With HSE06 hybrid DFT, we obtain for the (Sn_Hf–La_Hf) defect complex in monoclinic hafnium oxide (remark: the host may rearrange around La_Hf–Sn_Hf(+1); the host may rearrange around La_Hf(+1)) an E_bind for (La_Hf–Sn_Hf)^{•} formed from La_Hf^{•} + Sn_Hf^{×} (positive means attraction) of 0.41 eV.
With HSE06 hybrid DFT, we obtain for the (Si_Zr–Ga_Zr) defect complex in monoclinic zirconia (space group #14) an E_bind for EF at midgap (positive means attraction) of 0.71 eV and an E_bind for neutral pair from neutral constituents (positive means attraction) of 0.96 eV.
With PBE0, we obtain for Sn on Si's site next to interstitial F in α-quartz SiO2 (space group P3221) (remark: Sn_Si–F_i can rearrange into a lower defect; F_i can rearrange into a lower defect) an E_bind for (Sn_Si–F_i)^{×} formed from Sn_Si^{×} + F_i^{×} (positive means attraction) of 0.50 eV.
With HSE06 hybrid DFT, we obtain for F on O's site next to Zr on Al's site in α-Al2O3 (space group R-3c) (remark: some electrons of F_O–Zr_Al(-3) may be the host's own) an E_bind for EF at the CBM (positive means attraction) of 2.76 eV.
With HSE06 hybrid DFT, we obtain for the (V_Ga–Ca_Ga) defect complex in β-gallium oxide (space group #12) (remark: Ca_Ga–v_Ga(+3) can rearrange into a lower defect; the host may rearrange around Ca_Ga–v_Ga(+3); Ca_Ga–v_Ga can rearrange into a lower defect; v_Ga(+2) can rearrange into a lower defect; the host may rearrange around v_Ga(+2); v_Ga can rearrange into a lower defect) an E_bind for (Ca_Ga–V_Ga)^{•••} formed from Ca_Ga^{•} + V_Ga^{••} (positive means attraction) of 1.18 eV.